Simulation summary

Al₂CuRuCo (P4mm), superlattice, 1/1 stacking by DFT (PBEsol) => electronic DOS in a window of about ±0.4 eV centered on the Fermi energy 0.789 states/eV per atom
VZn₂Se₂S₂ (P-4), superlattice, 2/2 stacking by r2SCAN meta-GGA => electronic DOS in a window of about ±0.4 eV centered on the Fermi energy 0.257 states/eV per atom, spin polarisation near the Fermi level 99.50 %, largest atomic spin magnetic moment 1.228 Bohr magnetons
SnIn₂AgSr (I4mm) by r²SCAN+SOC => electronic DOS in a window of about ±0.4 eV centered on the Fermi energy 0.230 states/eV per atom
TiCoNiAl2 (Pm), 1 + 1 superlattice by DFT (PBEsol) => electronic DOS in a window of about ±0.4 eV centered on the Fermi energy 0.931 states/eV per atom, spin polarisation near the Fermi level -9.82 %, largest atomic spin magnetic moment 0.641 Bohr magnetons
NbS (niobium(II) sulfide) (P-6m2) by r2SCAN meta-GGA => electronic DOS in a window of about ±0.4 eV centered on the Fermi energy 0.577 states/eV per atom
Al₂PtIr (R-3m), superlattice, 4/4 stacking by r2SCAN meta-GGA => electronic DOS in a window of about ±0.4 eV centered on the Fermi energy 0.336 states/eV per atom
TaSi (Pnma) by MS-B86bl => electronic DOS in a window of about ±0.4 eV centered on the Fermi energy 0.522 states/eV per atom
Ir₂LaAsSi (I4mm) by HSE12s+SOC => electronic DOS in a window of about ±0.4 eV centered on the Fermi energy 0.294 states/eV per atom
NbMo2Co3 (P-6m2) by SOGGA11 => electronic DOS in a window of about ±0.4 eV centered on the Fermi energy 1.204 states/eV per atom, spin polarisation near the Fermi level -8.14 %, largest atomic spin magnetic moment 0.504 Bohr magnetons
Ni₂B (dinickel boride) (P6₃/mmc) by HSEsol => electronic DOS in a window of about ±0.4 eV centered on the Fermi energy 0.378 states/eV per atom
Ga₂ZnIr₂Co₂Fe (P4mm), superlattice, 1/1 stacking by DFT (PBEsol) => electronic DOS in a window of about ±0.4 eV centered on the Fermi energy 0.470 states/eV per atom, spin polarisation near the Fermi level -12.11 %, largest atomic spin magnetic moment 2.814 Bohr magnetons, magnetocrystalline anisotropy energy (positive for an easy axis) -0.211 meV atom⁻¹, magnetocrystalline anisotropy energy per unit volume (positive values favor an easy axis) -2.734 MJ/m³, mL (most magnetic element) 0.064 Bohr magnetons
Mg₂AuAgY₄ (P4/mmm), superlattice, 1/1 stacking by LAK => electronic DOS in a window of about ±0.4 eV centered on the Fermi energy 0.757 states/eV per atom
BiCu₂Ba₂As (P-6m2), superlattice, 1/1 stacking by EV93 => electronic DOS in a window of about ±0.4 eV centered on the Fermi energy 0.252 states/eV per atom
Zr₃Hf₃CN (P3), superlattice, 1/1 stacking by MS-B86bl => electronic DOS in a window of about ±0.4 eV centered on the Fermi energy 0.745 states/eV per atom
VSn (P6/mmm) by r²SCAN-L => electronic DOS in a window of about ±0.4 eV centered on the Fermi energy 0.762 states/eV per atom
Ir₃Si₂ (P-3m1) by HSE06 hybrid DFT => electronic DOS in a window of about ±0.4 eV centered on the Fermi energy 0.167 states/eV per atom
YCd3 (Fm-3m) by AM05 => electronic DOS in a window of about ±0.4 eV centered on the Fermi energy 0.327 states/eV per atom
Al (Cmcm) by r2SCAN meta-GGA => electronic DOS in a window of about ±0.4 eV centered on the Fermi energy 0.387 states/eV per atom
CrHfZrSe (Amm2), superlattice, 1/1 stacking by MS2 (remark: doubtful: a missing or small moment may come from starting with too little spin, or none) => electronic DOS in a window of about ±0.4 eV centered on the Fermi energy 0.562 states/eV per atom
Zr₂CN (Pmmm), superlattice, 3/3 stacking by DFT (PBEsol) => electronic DOS in a window of about ±0.4 eV centered on the Fermi energy 0.268 states/eV per atom, shear modulus (VRH average) 178.9 GPa, Young's modulus (Voigt–Reuss–Hill average) 433.7 GPa, ν_VRH 0.212, vL (polycrystal) 8.342 km/s, transverse wave speed cT in a polycrystalline solid 5.043 km/s
Cr4BC (P4/mbm), 2 + 2 superlattice by r²SCAN+rVV10 => electronic DOS in a window of about ±0.4 eV centered on the Fermi energy 0.770 states/eV per atom
SnCu₃ (I4/mmm) by PBEsol+SOC => electronic DOS in a window of about ±0.4 eV centered on the Fermi energy 0.259 states/eV per atom
LuLaCa₄Ge₂N₂ (P4/mmm), superlattice, 1/1 stacking by LAK => electronic DOS in a window of about ±0.4 eV centered on the Fermi energy 0.053 states/eV per atom
Sc₃LaAs₂P₂ (Cmmm), superlattice, 1/1 stacking by HSE06 hybrid DFT => electronic DOS in a window of about ±0.4 eV centered on the Fermi energy 0.079 states/eV per atom